crystal  case  theory  remark  log10 k_fwd (k_fwd in s⁻¹, adsorbed reactant) at 400 °C
amorphous SiO2 with 4.1 OH per nm²  reaction O-H* + MoCl5 → O-MoCl4* + HCl at a full inhibitor layer of CF3COOH (bound by CF3COOH + OH* → C2O2F3* + H2O; 3.4 per nm²), 1.45 nm² cell, gas at 10 Pa  transition-state theory on optB88-vdW//r2SCAN+rVV10  not checked against measurements; a higher saddle may lie on the way; one patch of a glass that a learned potential made; the slab has a lower form; with estimated vibrations  -4.7